DFT results

crystal; space group; system; theory; calculated band gap E_g [eV]
In3NSb2; I-4m2; -; PBEsol; 0.00
TiSe2I2; C2/m; on the lattice of ZrSe2I2; r2SCAN+D3(BJ); 0.95
ordered BaSe0.5Te0.5; R-3m; lattice fixed to that of Pb2SeTe; HSE06; 1.72
Ag2BGaS4; I-4; -; PBEsol; 1.56
Al3P2As; P-4m2; at 2 GPa; HSE06; 2.08
L12 Rh3Ta; -; -; rVV10; 0.00
IrRuSc3Tl; I4/mmm; -; PBEsol+DMFT; 0.00
layered α-lithium metaaluminate; -; -; TM; 6.69